Computed values

L12 Ag3In by PBEsol+SOC (remark: doubtful) → density of states within about 0.4 eV of the Fermi level 0.314 states/eV per atom
Mg3Ga in No. 59, substitutional Hg on the Ga site, on 1 of 8 sublattice sites by HSE06 → density of states within about 0.4 eV of the Fermi level 0.332 states/eV per atom
ZrPdIn2 in No. 123 by r2SCAN → density of states within about 0.4 eV of the Fermi level 0.419 states/eV per atom
UPtGa in No. 189 by PBEsol+SOC → density of states within about 0.4 eV of the Fermi level 1.701 states/eV per atom, largest spin moment on one atom 1.603 μB, largest orbital moment on one atom, in size 1.825 μB
AgCuGa4 in No. 123, substitutional Pb on the Ag site, on 1 of 4 sublattice sites by TM → density of states within about 0.4 eV of the Fermi level 0.305 states/eV per atom
ordered W0.5Mo0.5 in No. 129 by r2SCAN+SOC → density of states within about 0.4 eV of the Fermi level 0.504 states/eV per atom
Pt3Cu2Al10 in No. 139, neutral H interstitial defect, supercell size: 30 atoms by HSE06 → density of states within about 0.4 eV of the Fermi level 0.288 states/eV per atom
Hf6TiC5N2 in No. 8, neutral N vacancy (next to 6 Hf), supercell size: 42 atoms by TM → density of states within about 0.4 eV of the Fermi level 0.197 states/eV per atom
AlNbCN in No. 156, neutral interstitial Nb, supercell size: 36 atoms by PBEsol → density of states within about 0.4 eV of the Fermi level 0.270 states/eV per atom
Ba3ScHf2O9 in P-3m1, Nb substituting for Hf, 1 in 4 by r2SCAN → density of states within about 0.4 eV of the Fermi level 0.479 states/eV per atom
Sc3Ni8In in No. 160 by r2SCAN+rVV10 → density of states within about 0.4 eV of the Fermi level 0.789 states/eV per atom
PtNiCuAl3 in P3m1, neutral Al vacancy (next to 6 Al, 3 Cu, 2 Ni and 3 Pt), 36-atom cell by PBEsol → density of states within about 0.4 eV of the Fermi level 0.257 states/eV per atom
MgVPd14 in P4/mmm, Ag substituting for Pd (site 1 of 5), 1 in 28 by PBEsol → density of states within about 0.4 eV of the Fermi level 1.152 states/eV per atom, spin polarisation near the Fermi level 5.53 %, largest spin moment on one atom 0.550 μB
HfVS2Se2, nanosheet by PBEsol → density of states within about 0.4 eV of the Fermi level 0.500 states/eV per atom, spin polarisation near the Fermi level 62.26 %, largest spin moment on one atom 1.027 μB
MgLa2Ir3Ge4 in No. 115 by rev-vdW-DF2 → density of states within about 0.4 eV of the Fermi level 0.581 states/eV per atom
TiMoSi2C4 in No. 156, neutral C on the Si site (site 2 of 2), supercell size: 32 atoms by r2SCAN+D3(BJ)-ATM → density of states within about 0.4 eV of the Fermi level 0.335 states/eV per atom
In8N5P3 in No. 6, neutral In vacancy (site 2 of 8), supercell size: 32 atoms by HSE06 (remark: doubtful: a label or description may not fit the structure that was computed) → density of states within about 0.4 eV of the Fermi level 0.095 states/eV per atom
L21 FeCo2Ga, substitutional Ge on the Fe site, on 1 of 8 sublattice sites by PBEsol → density of states within about 0.4 eV of the Fermi level 0.494 states/eV per atom, spin polarisation near the Fermi level -5.07 %, net spin moment of the cell 36.05 μB, largest spin moment on one atom 2.784 μB
TaNi2 in Fmmm by LDA → density of states within about 0.4 eV of the Fermi level 0.504 states/eV per atom
InBPAs in No. 25, neutral In on the P site, supercell size: 32 atoms by PBEsol → density of states within about 0.4 eV of the Fermi level 0.208 states/eV per atom
SnGeSi3 in C2/m, neutral Si vacancy (next to 1 Ge and 3 Sn), 30-atom cell by PBEsol → density of states within about 0.4 eV of the Fermi level 0.205 states/eV per atom
Fe2Pt3Ni3 in Pmmm, neutral B interstitial, 32-atom cell by r2SCAN → density of states within about 0.4 eV of the Fermi level 0.627 states/eV per atom, spin polarisation near the Fermi level -58.59 %, net spin moment of the cell 39.53 μB, largest spin moment on one atom 3.430 μB
HfZr2TaSe8 in No. 10, neutral Zr vacancy (site 2 of 2), supercell size: 24 atoms by HSE06 (remark: doubtful: the cell, or its vacuum, may be too small for this result) → density of states within about 0.4 eV of the Fermi level 0.270 states/eV per atom
CaNi5Al7 in Imm2, neutral Ca-on-Al antisite (next to 6 Al and 4 Ni), 26-atom cell by r2SCAN → density of states within about 0.4 eV of the Fermi level 0.483 states/eV per atom
SrAuZn2Sn in No. 107 by r2SCAN+D3(BJ)+SOC → density of states within about 0.4 eV of the Fermi level 0.336 states/eV per atom
ZrTiPt2Si2 in No. 26 by r2SCAN+SOC → density of states within about 0.4 eV of the Fermi level 0.332 states/eV per atom
Hf10In3Sb3 in No. 189 by HSEsol → density of states within about 0.4 eV of the Fermi level 0.460 states/eV per atom
Rh5CuAl4 in No. 123, neutral Cu on the Rh site (next to 4 Al and 4 Cu), supercell size: 40 atoms by r2SCAN → density of states within about 0.4 eV of the Fermi level 0.278 states/eV per atom
Y10In3Sn3 in No. 189, substitutional Bi on the Sn site, on 1 of 6 sublattice sites by LDA → density of states within about 0.4 eV of the Fermi level 0.908 states/eV per atom
Mo6PtAl in No. 115, neutral Pt vacancy, supercell size: 32 atoms by HSEsol → density of states within about 0.4 eV of the Fermi level 0.558 states/eV per atom
TaFePd14 in No. 123, substitutional Pt on the Pd site (site 4 of 5), on 1 of 28 sublattice sites by HSE06 → density of states within about 0.4 eV of the Fermi level 0.521 states/eV per atom, spin polarisation near the Fermi level -29.91 %, net spin moment of the cell 10.47 μB, largest spin moment on one atom 3.856 μB
Sc3Si5 in No. 157, neutral Si vacancy (6-fold site), supercell size: 24 atoms by HSE06 → density of states within about 0.4 eV of the Fermi level 0.265 states/eV per atom